First-principles data

compound	space group	functional	result
CaAu4Zn2Sn	R-3m	r2SCAN	bare Drude plasma energy 5.76 eV; minimum principal-axis bare plasma energy ħω_p,min 4.06 eV; lowest plasmon frequency 10.51 eV; negative of the ratio of the real to the imaginary part of the permittivity at 633 nm 0.70; opaque-surface solar absorptance α_sol 26 %; daylight transmission at 10 nm thickness 18 %
Na2TeCl5	#63	r²SCAN+rVV10	imaginary part of the interband dielectric function at 3 eV 0.03; imaginary part of the interband dielectric function at 5 eV 3.5
HfZrS4	C2/m	r²SCAN+rVV10	energy above the hull (EAH) 8 meV atom⁻¹; cohesive energy 5.96 eV atom⁻¹; density 4.76 g/cm3; formation energy with SOC -1.792 eV atom⁻¹
YNiGa2Al2	Cmcm	r2SCAN	heat of formation -0.61 eV atom⁻¹
LTO Nd2NiO4	-	r²SCAN+U	electron effective mass 0.94 mₑ
Pt3Ag5	#12	r2SCAN	V/N 16.4 Å³/atom
SrPbZn2F8	#82	r2SCAN	n(Pb 6s) per atom summed over filled states 1.9; occupied Pb 6s band centre relative to the VBM -4.01 eV; n(Pb 6p) per atom summed over filled states 0.6; occupied Pb 6p band centre relative to the VBM -3.42 eV; n(Zn 3d) per atom summed over filled states 9.9; occupied Zn 3d band centre relative to the VBM -3.41 eV
Zr4RhCu3	#166	r2SCAN	d_NN(Zr–Cu) 2.74 Å; d_NN(Zr–Rh) 2.81 Å
ZrTi3As2P2	#156	r2SCAN	volume-normalized absorption cross section of a small nanosphere in water (400–700 nm) 14 μm²/μm³; volume-normalized absorption cross section of a small nanosphere in water (700–1350 nm) 5.3 μm²/μm³
Ca3InN	#221	r2SCAN	L* (CIELAB colour) 58; a* coordinate in CIELAB color space 8; color parameter b* 18; metric chroma C*_ab 20
GdSeBr	Pmmn	r²SCAN+rVV10	heat of formation -2.13 eV atom⁻¹
TiPdZnIn	#216	r2SCAN	bare Drude plasma energy 4.14 eV; lowest plasmon frequency 12.96 eV; opaque-surface solar absorptance α_sol 50 %; daylight transmission at 10 nm thickness 35 %; average interband ε₂ between 800 and 2500 nm 22